Simulation summary

Formula & System & Theory & Bond distance of the new H-As bond in the product state [Å] & Bond distance of the new N-In bond in the product state [Å] \\
\hline
bare InAs(110) facet & reaction N2H4 → NHNH2* + H* (dissociative adsorption), 1.57 nm² surface cell & r2SCAN+rVV10 & 1.52 & 2.12 \\